1. monoclinic LaPbO2F [P21/m]: r2SCANh computed minimum direct energy gap 3.837 eV
2. trigonal MgCa2O3 [P-3m1]: MACE-MPA-0 (machine-learned potential) modulus of rigidity (Hill average) 75.30 GPa, VRH Young's modulus 185.4 GPa, C11 209.7 GPa, C12 73.31 GPa, C13 55.81 GPa, C33 244.5 GPa
3. tetragonal BiSbOS2 [P4/nmm]: DFT-LDA formation energy from the elements -0.83 eV atom⁻¹
4. monoclinic Cd4MgSe3S2 [C2]: r²SCAN electron effective mass m* 0.15 m0
5. rhombohedral BiY2Te [R-3m]: SevenNet-l3i5 (machine-learned potential) V/N 30.9 Å³/atom
6. tetragonal Bi4AuIn3 [I-42m]: MS-PBEl average DOS within approximately ±0.2 eV of the Fermi level 0.515 states/eV per atom
7. orthorhombic CSi3 [Cmcm]: GGA-PBEsol V/N 14.6 Å³/atom
8. Sn3C [P63mc]: DFT-LDA average DOS within approximately ±0.2 eV of the Fermi level 0.483 states/eV per atom